Within PBEsol+DMFT, a neutral oxygen vacancy (V_O) (site 1 of 2) in HCrO₂ (Cc, monoclinic) (32-atom simulation cell) is found to have a largest local d moment surviving at long times in the paramagnet of 2.973 Bohr magnetons and a largest instantaneous d-shell moment m_inst of 3.122 Bohr magnetons.
Hafnium replacing zirconium (Hf_Zr) in Zr₂Fe₃Si (P6₃/mmc, hexagonal) (doped with 25% hafnium) was studied in PBEsol+DMFT, where its largest local d moment surviving at long times in the paramagnet equals 0.889 Bohr magnetons and its largest instantaneous d-shell moment m_inst equals 1.940 Bohr magnetons.
Lanthanum replacing barium (La_Ba) in BaRh₂Zn₂ (I4/mmm, tetragonal) (1 out of 5) was studied in PBEsol+DMFT, where its largest local d moment surviving at long times in the paramagnet equals 0.034 Bohr magnetons and its largest instantaneous d-shell moment m_inst equals 1.016 Bohr magnetons.
Within PBEsol+DMFT, S substituting for N (site 5 of 5) in V2W4CN5 (P3m1) (20% S) is found to have a largest local d moment surviving at long times in the paramagnet of 0.114 Bohr magnetons and a largest instantaneous d-shell moment m_inst of 1.721 Bohr magnetons.
Within PBEsol+DMFT, Cd substituting for Mo in cubic perovskite BaMoO3 (Pm-3m) (1 in 8) is found to have a largest local d moment surviving at long times in the paramagnet of 1.318 Bohr magnetons and a largest instantaneous d-shell moment m_inst of 2.052 Bohr magnetons.
A (100)-oriented film of Cu₈Al (approximately 8 Å thick, {110} in cubic notation, with cobalt replacing the outermost copper) was studied in PBEsol+DMFT, where its largest local d moment surviving at long times in the paramagnet equals 1.652 Bohr magnetons and its largest instantaneous d-shell moment m_inst equals 1.845 Bohr magnetons.
Fe2Te (P-3m1) was studied in PBEsol+DMFT, where its largest local d moment surviving at long times in the paramagnet equals 2.117 Bohr magnetons and its largest instantaneous d-shell moment m_inst equals 2.494 Bohr magnetons.
Cr3N2 (R-3c) was studied in PBEsol+DMFT, where its largest local d moment surviving at long times in the paramagnet equals 0.447 Bohr magnetons, its largest instantaneous d-shell moment m_inst equals 2.020 Bohr magnetons and its quasiparticle mass enhancement factor m*/m_b equals 1.493.
Titanium replacing hafnium (Ti_Hf) (next to 5 Hf, 4 Rh and 4 Zr) in ordered Hf₁.₅Zr₀.₅Rh (P4mm, tetragonal) (1 out of 12) was studied in PBEsol+DMFT, where its largest local d moment surviving at long times in the paramagnet equals 0.110 Bohr magnetons and its largest instantaneous d-shell moment m_inst equals 1.603 Bohr magnetons.
Within PBEsol+DMFT, the (010) surface of RuAgO₄ (P-1, triclinic) (9.6-Å-thick slab) is found to have a largest local d moment surviving at long times in the paramagnet of 0.333 Bohr magnetons and a largest instantaneous d-shell moment m_inst of 1.654 Bohr magnetons.
Within PBEsol+DMFT, barium replacing strontium (Ba_Sr) in Sr₂PtNiO₆ (R-3, rhombohedral) (1 out of 6) is found to have a largest local d moment surviving at long times in the paramagnet of 1.384 Bohr magnetons and a largest instantaneous d-shell moment m_inst of 1.624 Bohr magnetons.
La₂Cu₂O₅ (C2/m, monoclinic) was studied in PBEsol+DMFT (remark: doubtful: the run may have ended in a false, metastable or unconverged electronic or spin state), where its largest local d moment surviving at long times in the paramagnet equals 0.464 Bohr magnetons and its quasiparticle mass enhancement factor m*/m_b equals 4.043.
Within PBEsol+DMFT, lutetium replacing hafnium (Lu_Hf) in HfVS₄ (P-3m1, trigonal) (1 out of 6) is found to have a largest local d moment surviving at long times in the paramagnet of 0.981 Bohr magnetons and a largest instantaneous d-shell moment m_inst of 1.950 Bohr magnetons.
Within PBEsol+DMFT, a neutral calcium-on-lanthanum antisite defect (Ca_La) in Ca₂LaFeO₆ (R-3, rhombohedral) (40-atom simulation cell) (remark: not the ground state) is found to have a largest local d moment surviving at long times in the paramagnet of 2.901 Bohr magnetons and a largest instantaneous d-shell moment m_inst of 3.165 Bohr magnetons.
Within PBEsol+DMFT, MoInO₄ (P2₁/c, monoclinic) is found to have a largest local d moment surviving at long times in the paramagnet of 0.582 Bohr magnetons, a largest instantaneous d-shell moment m_inst of 1.647 Bohr magnetons and a quasiparticle mass enhancement factor m*/m_b of 1.651.
Ta₂Nb₄As₃P₃ (Cm, monoclinic) was studied in PBEsol+DMFT, where its largest local d moment surviving at long times in the paramagnet equals 0.061 Bohr magnetons and its largest instantaneous d-shell moment m_inst equals 1.723 Bohr magnetons.
MoWCrPdN (Pmmm, orthorhombic) was studied in PBEsol+DMFT, where its largest local d moment surviving at long times in the paramagnet equals 0.863 Bohr magnetons, its largest instantaneous d-shell moment m_inst equals 2.209 Bohr magnetons and its quasiparticle mass enhancement factor m*/m_b equals 1.474.
Within PBEsol+DMFT, Ca5VO6 (C2/m) (remark: not the ground state) is found to have a largest local d moment surviving at long times in the paramagnet of 2.935 Bohr magnetons and a largest instantaneous d-shell moment m_inst of 3.004 Bohr magnetons.
Within PBEsol+DMFT, Hf2Ta3Mo3C8 (P1) is found to have a largest local d moment surviving at long times in the paramagnet of 0.085 Bohr magnetons and a largest instantaneous d-shell moment m_inst of 1.729 Bohr magnetons.
Mo substituting for V in Ti7V3Si6 (P-62m) (1 in 6) was studied in PBEsol+DMFT, where its largest local d moment surviving at long times in the paramagnet equals 0.756 Bohr magnetons and its largest instantaneous d-shell moment m_inst equals 2.041 Bohr magnetons.
Within PBEsol+DMFT, MoMnGaC (P-3m1, trigonal) is found to have a largest local d moment surviving at long times in the paramagnet of 1.864 Bohr magnetons and a largest instantaneous d-shell moment m_inst of 2.557 Bohr magnetons.
Aluminum replacing tin (Al_Sn) in CrRu₂Sn (R-3m, rhombohedral) (1 out of 8) was studied in PBEsol+DMFT, where its largest local d moment surviving at long times in the paramagnet equals 2.729 Bohr magnetons and its largest instantaneous d-shell moment m_inst equals 3.114 Bohr magnetons.
A neutral cobalt-on-nickel antisite defect (Co_Ni) in Co₂PtNi (P4/mmm, tetragonal) (32-atom simulation cell) was studied in PBEsol+DMFT, where its largest local d moment surviving at long times in the paramagnet equals 1.177 Bohr magnetons and its largest instantaneous d-shell moment m_inst equals 1.744 Bohr magnetons.
Within PBEsol+DMFT, platinum replacing iridium (Pt_Ir) in Ti₂CrIr (P4/mmm, tetragonal) (1 out of 8) is found to have a largest local d moment surviving at long times in the paramagnet of 0.691 Bohr magnetons and a largest instantaneous d-shell moment m_inst of 2.115 Bohr magnetons.